{"formula": "SnAlK", "sg": "P-6m2, hexagonal", "xc": "DFT-r2SCAN", "net spin moment [μ_B/atom]": 0.00}
{"formula": "Cu2Ca3O4Br2", "sg": "I4/mmm, tetragonal", "xc": "optB86b-vdW", "net spin moment [μ_B/atom]": 0.00}
{"formula": "Os7Mn2C", "sg": "P-6m2, hexagonal", "xc": "DFT-r2SCAN", "net spin moment [μ_B/atom]": 0.00}
{"formula": "HgIr2La3C2", "sg": "Pmmm, orthorhombic", "xc": "r2SCAN+rVV10", "net spin moment [μ_B/atom]": 0.00}
{"formula": "SbTeI", "sg": "C2/m, monoclinic", "xc": "r2SCAN+rVV10", "net spin moment [μ_B/atom]": 0.00}
{"formula": "ZrSi2", "sg": "Cmcm", "xc": "DFT-r2SCAN", "net spin moment [μ_B/atom]": 0.00}
{"formula": "LaB2C4", "sg": "Pmma, orthorhombic", "xc": "DFT-r2SCAN", "net spin moment [μ_B/atom]": 0.00}
{"formula": "SnZr2B2", "sg": "Cmmm, orthorhombic", "xc": "DFT-r2SCAN", "net spin moment [μ_B/atom]": 0.00}